tetragonal moly disilicide [I4/mmm], neutral silicon vacancy, chemical potentials bounded by the elemental phases or spontaneous vacancy formation, competing compounds not considered; PBEsol on r²SCAN geometries (remark: not checked against measurements; may not be converged with the cell's size); formation energy under Mo-rich conditions 1.70 eV; formation energy under Si-rich conditions 2.60 eV
MoON/β-Mo2N(001) (mixed Mo/N termination); r²SCAN+rVV10//rev-vdW-DF2 (remark: the same calculation in rev-vdW-DF2 missed its lab check); ΔEf [Mo(s), NH3(g), H2O(g), H2(g) reference] -0.30 eV